DFT results

At the HSE06 level, Mg₂Zn₂STeSe₂ [Pmm2] (remark: doubtful: it includes the strain energy of another functional's geometry) shows an energy of mixing from Mg2Zn2STe3 and Mg2Zn2SSe3 in the Pmm2 structure of 9.831 meV/atom.